Simulation summary

Compound & Space group & System & Method & Remark & Result \\
\hline
monoclinic ZrO$_2$ & P2$_1$/c & H$_{\mathrm{i}}$ center, charge 0, spin 1/2, about C1 symmetry, nucleus: Zr with 7 O at 2.05 to 2.29 Å, 3.32 Å from the atom with the most spin & PBEsol on HSE06 geometries & not checked against measurements; this charge is never the stable one & quadrupole coupling eQVzz/h of ⁹¹Zr -20.6 MHz \\
monoclinic ordered Hf$_{0.5}$Zr$_{0.5}$O$_2$ & Pc & La$_{\mathrm{Hf}}$ center, polar orthorhombic phase, Hf and Zr in alternate (001) planes, charge 0, spin 1/2, about C1 symmetry, nucleus: Zr with 7 O at 2.03 to 2.27 Å, 2.27 Å from the atom with the most spin & PBEsol on HSE06 geometries & a lower, rearranged state exists; the defect's images may have set the spin's place & quadrupole coupling eQVzz/h of ⁹¹Zr -30.9 MHz; net spin on the atom (in its Voronoi cell) -0.004 electrons \\